Crystal	Symmetry	Case	Theory	Remark	Result	expt.
rhombohedral Pb$_{3}$PtS$_{7}$Te	R3m, No. 160	lattice fixed to that of Sn$_{3}$PtS$_{7}$Te	r²SCAN	-	mean NN distance 2.504 Å; ⟨d⟩ from the Pb site to its 6 NNs 2.883 Å	-
orthorhombic InGaAlAs$_{3}$	Imm2, No. 44	-	PET-OMAD-S+D3(BJ) (machine-learned potential)	-	min. optical phonon freq. at Γ (imag. as negative) 50.33 cm^-1; directionally averaged lattice thermal conductivity κ$_{L}$ at 300 K 13.89 W/(m K); lattice thermal conductivity (κ$_{xx}$ + κ$_{yy}$ + κ$_{zz}$)/3 at 300 K with one isotope per element 13.95 W/(m K)	-
tetragonal MgCd$_{2}$WN$_{4}$	I-42m, No. 121	-	PET-MAD-S 1.6 (machine-learned potential)	-	V/N 14.5 Å³ per atom	-
W3Rh5	Amm2	at 1.5 GPa	r²SCAN	-	longest W–X distance (X = first-shell neighbor) 2.805 Å; volumetric strain -0.477 %	-
monoclinic ScAgSSe	Cm, No. 8	-2% (010) biaxial strain	PBE0	-	calculated bandgap energy 2.32 eV	-
tetragonal VRh$_{2}$Pt	P4/mmm, No. 123	-	OFR2	-	V/N 13.7 Å³ per atom	-
monoclinic H$_{2}$HgF$_{4}$	C2/m, No. 12	at 3 GPa	G0W0+BSE	-	binding energy of the lowest Q = 0 exciton 1.642 eV; 589 nm refractive index with excitonic contributions included 1.536	-
4H-GaSe	-	+2% [1-100] uniaxial strain	r2SCAN+D3(BJ)	without LO-TO splitting	highest phonon wavenumber at q = 0 (without LO–TO splitting) 307 cm^-1	unstrained GaSe (ε, P-6m2): highest zone-centre phonon 308 cm⁻¹ (298 K, A1' mode, Raman)
monoclinic Ga$_{2}$Al$_{2}$As$_{2}$PSb	P2, No. 3	-	GFN1-xTB (tight binding)	-	V/N 23.5 Å³ per atom	-
SnPbSi2O8	Cmm2	-	mTASK	-	direction-averaged hole mass m$_{h}$ (harmonic mean) 1.715 m_0	-
AgZnInSe3	Cm	-	r²SCAN	-	a-axis length 13.93 Å; b-axis length 4.155 Å; unit-cell edge length c 6.018 Å; ρ$_{calc}$ 5.549 g/cc; mean NN distance 2.500 Å; mean bond length at the Se site for 4-fold coordination 2.575 Å	-
trigonal NaScS$_{2}$	P-3m1, No. 164	-	GGA-PBEsol	-	elastic tensor component C$_{13}$ 21.31 GPa; elastic tensor component C$_{33}$ 102.7 GPa; elastic tensor component C$_{44}$ 24.74 GPa; VRH Poisson's ratio 0.245; aggregate compressional wave velocity V$_{P}$ 6.021 km/s; polycrystalline transverse sound velocity 3.501 km/s	-
monoclinic Sr$_{9}$PN$_{5}$	Cm, No. 8	-	HSE	-	ρ$_{calc}$ 4.228 g/cc; mean NN distance 2.588 Å; a-axis length 16.45 Å; b-axis length 4.122 Å; unit-cell edge length c 10.45 Å; lattice parameter β (conventional cell) 99.32 °	-
cubic Ni$_{7}$Cu	Fm-3m, No. 225	-	EAM (force field)	-	min. optical phonon freq. at Γ (imag. as negative) 138.5 cm^-1	-
Zn2PbO4	Fd-3m	-	r²SCAN	-	ρ$_{calc}$ 7.844 g/cc; mean NN distance 2.090 Å; a-axis length 8.797 Å; ⟨d⟩ from the Zn site to its 6 NNs 2.099 Å	-
trigonal Pb$_{5}$Ge$_{4}$Si$_{3}$	P3m1, No. 156	lattice fixed to that of Sn$_{5}$Ge$_{4}$Si$_{3}$	HSE	-	calculated bandgap energy 0.00 eV	-
cubic RuCoGaGe	F-43m, No. 216	-	MACE-MPA-0 (machine-learned potential)	-	formation energy per atom -0.23 eV per atom	-
monoclinic TeS$_{2}$	C2, No. 5	sheared by +6.75% between the [001] and [010] axes	optB88-vdW	-	calculated bandgap energy 1.26 eV	-
ZrPbO4	I41/a	-	r²SCAN	-	formation energy per atom -2.31 eV per atom	-
tetragonal V$_{2}$RhSi$_{2}$	P4/mbm, No. 127	-	r²SCAN	-	electrical resistivity at 300 K 72.0 μΩ-cm	-
rhombohedral LaFeO$_{3}$	-	-1% [0001] uniaxial strain	optB86b-vdW	-	magnetic moment per atom 0.67 Bohr magnetons per atom	unstrained LaFeO3 (orthorhombic perovskite, Pnma): saturation moment per atom 0.0088 μB (single crystal, in a saturating field, weak ferromagnetic moment of canted antiferromagnet)
hexagonal Mo$_{2}$Co$_{3}$Ni	P-6m2, No. 187	-	MACE-MPA-0 (machine-learned potential)	without LO-TO splitting	highest phonon wavenumber at q = 0 (without LO–TO splitting) 222 cm^-1	-
tetragonal MgIn$_{2}$S$_{4}$	I-4, No. 82	-	r2SCAN50	-	calculated bandgap energy 5.54 eV	-
orthorhombic TiTaW$_{4}$	Cmmm, No. 65	-	GGA-PBEsol	without LO-TO splitting	highest phonon wavenumber at q = 0 (without LO–TO splitting) 267 cm^-1	-